CdPb₄Te₅ (#87) by r2SCAN (remark: doubtful: the gap is so narrow that the bands may be inverted) → hole effective mass (harmonic mean over directions) 0.215 m_e
PtSe₂O₅ (#15) by LDA (remark: doubtful) → hole effective mass (harmonic mean over directions) 1.084 m_e
HfGeSi2N4O2 (P1) by PBEsol → hole effective mass (harmonic mean over directions) 1.528 m_e
Pb₂CdMgO₄ (#107) by r2SCAN → hole effective mass (harmonic mean over directions) 1.081 m_e
InAlP₆O₁₈ (#1) by mBJ (remark: doubtful) → hole effective mass (harmonic mean over directions) 3.711 m_e
ordered W₀.₅Mo₀.₅O₃ (#6), atomically thin sheet, 2-layer stack by rVV10 → hole effective mass (harmonic mean over directions) 1.235 m_e
PbO (#31), atomically thin sheet, 4-layer stack by r2SCAN+D3(BJ) → hole effective mass (harmonic mean over directions) 2.428 m_e
In₃Al₃Y₂N₈ (#166) by PBEsol → hole effective mass (harmonic mean over directions) 0.731 m_e, highest phonon frequency at q = 0 for the cell used in the calculation 661.1 cm⁻¹
GaIn₃SeS₃ (#6) by PBE+D3 → hole effective mass (harmonic mean over directions) 0.241 m_e
2H-WSSe (#186), atomically thin sheet, 2-layer stack by r2SCAN+D3(BJ) → hole effective mass (harmonic mean over directions) 1.153 m_e
InBr₃ (#12), atomically thin sheet, number of layers: 1 by LDA (remark: doubtful) → hole effective mass (harmonic mean over directions) 0.969 m_e
HgZnCd₄Be₂Se₈ (#8) by TASK → hole effective mass (harmonic mean over directions) 0.420 m_e
Ga₅In₂AlAs₈ (#119) by PBEsol (remark: doubtful: the gap is so narrow that the bands may be inverted) → hole effective mass (harmonic mean over directions) 0.050 m_e
ordered CuI₀.₂₅Cl₀.₇₅ (#215) by SCAN → hole effective mass (harmonic mean over directions) 0.787 m_e
Cd₃Mg₄O₇ (#12) by PBE → hole effective mass (harmonic mean over directions) 1.256 m_e
TaNb5O15 (P1) by r2SCAN+D3(BJ)-ATM → hole effective mass (harmonic mean over directions) 2.013 m_e
Ga₄InAlP₄As₂ (#8) by PBE → hole effective mass (harmonic mean over directions) 0.199 m_e
GaAlInN₃ (#9) by r2SCAN+D3(BJ) → hole effective mass (harmonic mean over directions) 0.510 m_e, arithmetic mean of the Voigt and Reuss shear moduli 96.80 GPa, aggregate Young's modulus Y (VRH) 247.3 GPa, highest phonon frequency at q = 0 for the cell used in the calculation 717.0 cm⁻¹, InAl₂N₃–InGa₂N₃ mixing energy (Cmc21 endmembers as reference) 1.088 meV per atom, isotropic Poisson ratio (VRH) 0.277
Ca8Bi4SO (Cmmm) by PBEsol+D3(BJ) → hole effective mass (harmonic mean over directions) 0.186 m_e, arithmetic mean of the Voigt and Reuss shear moduli 32.25 GPa, aggregate Young's modulus Y (VRH) 79.87 GPa, highest phonon frequency at q = 0 for the cell used in the calculation 448.5 cm⁻¹, Ca₄Bi₂O–Ca₄Bi₂S mixing energy (I4/mmm endmembers as reference) -17.22 meV per atom, isotropic Poisson ratio (VRH) 0.238
HfSn2S6, sheet by revPBE → hole effective mass (harmonic mean over directions) 0.439 m_e
AlGaPSb (#160) by PBEsol+D3(BJ) (remark: doubtful: the gap is so narrow that the bands may be inverted) → hole effective mass (harmonic mean over directions) 0.124 m_e
SnSi2S5O (P1) by PBEsol (remark: doubtful) → hole effective mass (harmonic mean over directions) 1.101 m_e
SnGeS2 (P21/m), sheet, 2 layers by rev-vdW-DF2 → hole effective mass (harmonic mean over directions) 0.430 m_e
Ga3Se2S (Cm) by PBE+D3(BJ) → hole effective mass (harmonic mean over directions) 0.270 m_e